Task: estimate the WC result for ordered Al₀.₇₅In₀.₂₅Se (space group Pm3̄m, no. 221) (+1.6% uniaxial strain along [110], other dimensions held).
Answer: electronic density of states near the Fermi level (within about 0.2 eV) 0.502 states/eV per atom

Q: What does HSE06 give for Ga₃CdCa (space group I4̄m2, no. 119)?
A: The electronic density of states near the Fermi level (within about 0.2 eV) is 0.173 states/eV per atom.

Task: estimate the TM result for PdMoTiHf (space group P4mm, no. 99).
Answer: electronic density of states near the Fermi level (within about 0.2 eV) 0.688 states/eV per atom and average Fermi velocity 3.688 10⁵ m/s

Q: What does r2SCAN+rVV10 give for MgMnNi4Au2N2 (space group I4/mmm) (-3% biaxial strain in the (100) plane, other dimensions held) (remark: not the ground state)?
A: The electronic density of states near the Fermi level (within about 0.2 eV) is 0.406 states/eV per atom, the electron spin polarization in an energy window around EF is -3.79 %, the highest spin magnetic moment among all atomic sites is 3.063 μB, the ΔE vs. the undeformed cell is 30.19 meV per atom and the average in-plane stress (tensile positive) is -15.08 GPa.

Q: What does r2SCAN give for CuSbSe (space group Pmn2₁, no. 31)?
A: The electronic density of states near the Fermi level (within about 0.2 eV) is 0.330 states/eV per atom, the direction-averaged Drude plasma frequency is 3.956 eV and the orientation-averaged ρλ product is 20.56 10⁻¹⁶ Ω m².

Q: What does AM05 give for AgVZr (space group P4/nmm, no. 129) (at 2.5 GPa)?
A: The electronic density of states near the Fermi level (within about 0.2 eV) is 0.793 states/eV per atom.

Q: What does r2SCAN give for BaZn₂SiSn (space group I4mm, no. 107) (on the lattice of BaZn2AlSn)?
A: The electronic density of states near the Fermi level (within about 0.2 eV) is 0.211 states/eV per atom, the direction-averaged Drude plasma frequency is 3.403 eV, the basal-plane Drude plasma energy ħω_p is 3.790 eV, the c-axis Drude plasma frequency is 2.453 eV, the orientation-averaged ρλ product is 34.43 10⁻¹⁶ Ω m² and the ρ0λ within the basal plane is 28.84 10⁻¹⁶ Ω m².

Task: estimate the optB88-vdW result for Y₃B₂ (space group R3̄m, no. 166) (on the lattice of Y3C2).
Answer: electronic density of states near the Fermi level (within about 0.2 eV) 1.165 states/eV per atom

Task: estimate the vdW-DF2 result for B19 WIr (space group Pmma) (-2.25% biaxial strain in the (010) plane, other dimensions held).
Answer: electronic density of states near the Fermi level (within about 0.2 eV) 0.667 states/eV per atom, average Fermi velocity 5.509 10⁵ m/s, ΔE vs. the undeformed cell 37.69 meV per atom and average in-plane stress (tensile positive) -17.37 GPa

Q: What does PBEsol give for PdCu7 (space group Fm-3m)?
A: The electronic density of states near the Fermi level (within about 0.2 eV) is 0.297 states/eV per atom, the modulus of rigidity (Hill average) is 64.19 GPa, the Hill-averaged Young's modulus is 171.4 GPa, the elastic constant C11 is 221.2 GPa, the elastic constant C12 is 149.4 GPa and the elastic constant C44 is 94.73 GPa.

Task: estimate the SCAN result for NiZnP (space group P4/nmm, no. 129).
Answer: electronic density of states near the Fermi level (within about 0.2 eV) 0.383 states/eV per atom

Task: estimate the HSE06 result for SnIn (space group P4/mmm, no. 123) (at 2 GPa).
Answer: electronic density of states near the Fermi level (within about 0.2 eV) 0.430 states/eV per atom and average Fermi velocity 12.38 10⁵ m/s

Q: What does PBEsol+SOC give for FePdOTe (space group P4/nmm, no. 129) (-1% uniaxial strain along [110])?
A: The electronic density of states near the Fermi level (within about 0.2 eV) is 0.792 states/eV per atom, the highest spin magnetic moment among all atomic sites is 2.802 μB and the magnitude of the largest atomic orbital magnetic moment is 0.076 μB.

Task: estimate the rVV10 result for L12 Ir₃V.
Answer: electronic density of states near the Fermi level (within about 0.2 eV) 0.587 states/eV per atom and average Fermi velocity 4.505 10⁵ m/s

Task: estimate the PBEsol result for epsilon-Ag3Sn (space group Pmmn) (-0.75% uniaxial strain along [010]) (remark: doubtful).
Answer: electronic density of states near the Fermi level (within about 0.2 eV) 0.260 states/eV per atom

Q: What does r2SCAN give for Zn₂Nb (space group Immm, no. 71) (on the lattice of NbPd2)?
A: The electronic density of states near the Fermi level (within about 0.2 eV) is 0.927 states/eV per atom and the average Fermi velocity is 3.160 10⁵ m/s.

Q: What does HSE06 give for Cu₂AgTi (space group Fm3̄m, no. 225)?
A: The electronic density of states near the Fermi level (within about 0.2 eV) is 0.641 states/eV per atom and the average Fermi velocity is 4.264 10⁵ m/s.

Task: estimate the LDA result for ScCu2NiB (space group P4/mmm) (on the lattice of ScIr2NiB).
Answer: electronic density of states near the Fermi level (within about 0.2 eV) 0.559 states/eV per atom and highest spin magnetic moment among all atomic sites 0.000 μB

Q: What does MN15-L give for AlPtMo₅Nb (space group Pmm2, no. 25)?
A: The electronic density of states near the Fermi level (within about 0.2 eV) is 0.842 states/eV per atom.

Q: What does OFR2 give for Co₈Pd (space group I4/mmm, no. 139) (+3% biaxial strain in the (001) plane)?
A: The electronic density of states near the Fermi level (within about 0.2 eV) is 1.079 states/eV per atom, the electron spin polarization in an energy window around EF is -74.51 % and the highest spin magnetic moment among all atomic sites is 1.804 μB.

Q: What does r2SCAN+D3(BJ)-ATM give for Y3As2Bi (space group P-3m1) (+0.8% biaxial strain in the (0001) plane)?
A: The electronic density of states near the Fermi level (within about 0.2 eV) is 0.150 states/eV per atom, the ΔE vs. the undeformed cell is 1.348 meV per atom and the average in-plane stress (tensile positive) is 1.022 GPa.

Task: estimate the vdW-DF2 result for Ru₂Mo₃Cr (space group R3̄m, no. 166) (+1.2% biaxial strain in the (11-20) plane).
Answer: electronic density of states near the Fermi level (within about 0.2 eV) 0.822 states/eV per atom, ΔE vs. the undeformed cell 4.847 meV per atom and average in-plane stress (tensile positive) 3.970 GPa

Q: What does r2SCAN give for NbW₃ (space group Cmcm, no. 63)?
A: The electronic density of states near the Fermi level (within about 0.2 eV) is 0.324 states/eV per atom.

Q: What does BLYP give for YNi2Zn3 (space group P6/mmm)?
A: The electronic density of states near the Fermi level (within about 0.2 eV) is 0.648 states/eV per atom.

Task: estimate the rev-vdW-DF2 result for Ta3Hg (space group Pm-3n).
Answer: electronic density of states near the Fermi level (within about 0.2 eV) 1.577 states/eV per atom

Q: What does HSE06 give for LuNi4Au (space group F-43m)?
A: The electronic density of states near the Fermi level (within about 0.2 eV) is 0.455 states/eV per atom.

Task: estimate the WC result for PdV (space group Pmma, no. 51).
Answer: electronic density of states near the Fermi level (within about 0.2 eV) 1.224 states/eV per atom and average Fermi velocity 2.821 10⁵ m/s

Q: What does PBEsol give for PdCuIn4 (space group P4/mmm) (remark: doubtful)?
A: The electronic density of states near the Fermi level (within about 0.2 eV) is 0.328 states/eV per atom.

Q: What does PBEsol give for GaTiZr₂ (space group P4/mmm, no. 123)?
A: The electronic density of states near the Fermi level (within about 0.2 eV) is 0.827 states/eV per atom, the average Fermi velocity is 2.920 10⁵ m/s, the modulus of rigidity (Hill average) is 58.87 GPa, the Hill-averaged Young's modulus is 150.5 GPa, the elastic constant C11 is 162.8 GPa and the elastic constant C12 is 81.52 GPa.

Q: What does PBEsol give for Pb₂SnCGe₂ (space group I4̄m2, no. 119)?
A: The electronic density of states near the Fermi level (within about 0.2 eV) is 0.293 states/eV per atom.

Q: What does HSE06 give for Zr₂B (space group R3m, no. 160)?
A: The electronic density of states near the Fermi level (within about 0.2 eV) is 0.447 states/eV per atom.

Q: What does AM05 give for SnSi₄Ge₂C (space group Pm, no. 6) (+2% biaxial strain in the (001) plane, other dimensions held)?
A: The electronic density of states near the Fermi level (within about 0.2 eV) is 0.122 states/eV per atom.